Calculated properties

At the r2SCAN on HSE06 geometries level, a Be–Y defect pair (Be_{Al}–Y_{Al}) in AlN (charge 0, spin 1/2, about C1 symmetry, nucleus: Al with 4 N at 1.85 to 1.92 Å, 1.92 Å from the atom with the most spin) (remark: the isotropic part lacks core polarization) shows an isotropic component of the aluminum-27 hyperfine interaction of -22.8 MHz and a ²⁷Al anisotropic hyperfine constant b (A∥ = a + 2b) of 0.41 MHz.
According to r2SCAN on HSE06 geometries, a Hf–Hf defect pair (Hf_{Al}–Hf_{Al}) in alpha-Al2O3 (R-3c, rhombohedral) (charge -1, spin 1/2, about Ci symmetry, nucleus: Al with 6 O at 1.84 to 2.00 Å, 2.91 Å from the atom with the most spin, mean of 2 alike) (remark: the isotropic part lacks core polarization) has an isotropic component of the aluminum-27 hyperfine interaction of 9.24 MHz and a ²⁷Al anisotropic hyperfine constant b (A∥ = a + 2b) of 0.38 MHz.